formula  system  functional  remark  result
a shorted capacitor of polar (Pca21) Hf0.5Zr0.5O2 (111) between Rh(111) electrodes  6 cation planes thick, ordered alloy, fcc Rh strained to fit the film, abrupt single-domain model, polarization counted from cubic fluorite, with 1/2 O added for each outermost cation at its top interface, polarized toward the top interface, at the interface that the polarization points away from  r²SCAN+rVV10  not checked against measurements  number of contacts per unit area between film O and electrode Rh atoms 11.0 per nm²; smallest interatomic separation between film-side O and electrode-side Rh 1.97 angstrom; mean interfacial bond length between film O and electrode Rh 2.16 angstrom; number of contacts per unit area between film Zr and electrode Rh atoms 17.7 per nm²; smallest interatomic separation between film-side Zr and electrode-side Rh 2.96 angstrom; mean interfacial bond length between film Zr and electrode Rh 3.47 angstrom
short-circuited RhAl/PbZr₀.₅Ti₀.₅O₃/RhAl (001) heterostructure with Rh-terminated RhAl and with PbZr₀.₅Ti₀.₅O₃ in the tetragonal P4mm phase  16 cation planes thick, ending in (Zr,Ti)O2 below and PbO above, ordered alloy, CsCl-type RhAl strained to fit the film, abrupt single-domain model, polarized away from the top interface, at the interface that the polarization points toward  r²SCAN+rVV10  not checked against measurements; the electrode is strained by up to 5.2%  number of contacts per unit area between film O and electrode Rh atoms 12.6 per nm²; smallest interatomic separation between film-side O and electrode-side Rh 2.20 angstrom; mean interfacial bond length between film O and electrode Rh 2.20 angstrom; number of contacts per unit area between film Ti and electrode Rh atoms 12.6 per nm²; smallest interatomic separation between film-side Ti and electrode-side Rh 2.72 angstrom; mean interfacial bond length between film Ti and electrode Rh 2.74 angstrom